cubic zinc-blende AlN with 4.17% of the cations substituted by Zn and 2.08% by V, unstressed, disorder represented by a single Al₄₅Zn₂VN₄₈ quasirandom cell by HSE06 on r²SCAN+rVV10 geometries (remark: this method missed its lab check) → calculated energy gap (counting any defect levels) 1.82 eV
amorphous InGaZnO4, In atom (neighbours O at 2.08, 2.10, 2.11, 2.17, 2.24 and 2.31 Å; nearest metal Ga at 3.09 Å; 4.02 Å from the defect) at an O vacancy (charge +1; the missing O was bonded to 2 In and 1 Ga; nearest metals In at 2.1 Å, In at 2.2 Å, Ga at 3.0 Å, In at 3.2 Å and Ga at 3.5 Å) by r2SCAN meta-GGA (remark: not checked against measurements; a learned potential made the glass; it may ionize in a larger cell; this method's Ga and In couplings were 30 to 70% too small in two measured radicals; the isotropic part lacks core polarization; this form is never the stable one in HSE06) → Fermi contact term for ¹¹⁵In 105 MHz, smallest-magnitude principal value of the ¹¹⁵In hyperfine tensor 103 MHz, principal value of A(¹¹⁵In) with the second-largest magnitude 103 MHz, ¹¹⁵In A-tensor principal value (largest by absolute value) 110 MHz
amorphous Si₃N₄ with surface densities of 4.3 NH₂ and 4.3 NH per nm², RuO4 adsorbed on a full inhibitor layer of pivalic acid (bound by tBuCOOH + NH2* → C5H9O2* + NH3; 3.4 per nm²), less one molecule per cell,, 1.16 nm² periodic slab model by transition-state theory on HSE06-D3(BJ)//r²SCAN+rVV10 (remark: not checked against measurements; one patch of a glass that a learned potential made; the slab has a lower form; with estimated vibrations) → Arrhenius activation energy of molecular desorption at 250 °C 0.57 eV, base-10 logarithm of the rate constant for desorption of the intact molecule in s⁻¹ at 150 °C 8.6, base-10 logarithm of the rate constant for desorption of the intact molecule in s⁻¹ at 250 °C 9.9, base-10 logarithm of the rate constant for desorption of the intact molecule in s⁻¹ at 350 °C 10.8
wurtzite Zn₀.₆₇Mg₀.₃₃O:Ti with 2.08% cation-site substitution and 2.08% of cation sites vacant for charge compensation, stress-free, single Zn₃₀Mg₁₆TiO₄₈ special quasirandom structure, lowest-barrier path found without constraints for polarization reversal in 48 formula units by r2SCAN meta-GGA (remark: not checked against measurements) → polarization switching barrier 34.4 meV per formula unit